{"formula": "W2Gd2O9", "sg": "P21/c, No. 14", "xc": "r²SCAN", "elastic tensor component C46 [GPa]": 2.1}